First-principles data

According to PW91, Zn2PdTi (Fm-3m) has a density of states within about 0.2 eV of the Fermi level of 0.506 states/eV per atom and a mean Fermi velocity of 3.139 10⁵ m/s. According to PBE+D3(BJ), WNbS3Te (P3m1) has a volume of 19 Å³/atom. According to PBE, Ti4Mn2Si2Ge3 (Ibam) has a largest spin moment on one atom of 3.000 μB. According to MACE-MPA-0 (machine-learned potential), La2CuTiSe6 (Fm-3m) has a formation energy of -1.1 eV/atom. At the rev-vdW-DF2 level, FeNiB2 (Pmn21) (+2% biaxial strain in the (001) plane) shows a calculated band gap of 0.0 eV. According to HSE06, a nanosheet of PtZrSe2Te2 has a calculated band gap of 0.8 eV. At the PBEsol level, NaAs (P4/mmm) shows a mean Fermi velocity of 11.15 10⁵ m/s. According to PBEsol, HfZrN2 (C2/m) (C2/m order) has a volume of 12 Å³/atom. According to PET-OMAD-S (machine-learned potential), ordered Hf0.25Zr0.75O2 (P-4m2) has a volume of 11 Å³/atom. At the PBEsol level, GaP (R-3m) (+1% biaxial strain in the (11-20) plane, other dimensions held) shows a mean distance to the nearest neighbour of 2.300 Å, a shortest distance from Ga to its first shell of neighbours of 2.382 Å and a longest distance from Ga to its first shell of neighbours of 2.475 Å. At the LDA level, Zn2CdCa2O5 (R3m) (remark: doubtful: it includes the strain energy of another functional's geometry) shows a formation energy of -2.0 eV/atom. According to LDA, InGaAl2Se6 (Cm) (+2.4% biaxial strain in the (001) plane) (remark: doubtful) has a hole mass (harmonic mean over directions) of 0.711 m_e. According to PBEsol, GeTiO4 (P63mc) has a volume of 23 Å³/atom. According to r2SCAN+rVV10, AlGaAg2S4 (Ama2) has a calculated band gap of 0.6 eV. At the HSE06@PBE level, ordered Sn0.5Ge0.5O2 (Pmn21) (+2% biaxial strain in the (010) plane) shows a calculated band gap of 2.0 eV. According to PBEsol, ordered Mg0.5Zn0.5O (Pmn21) has a volume of 12 Å³/atom.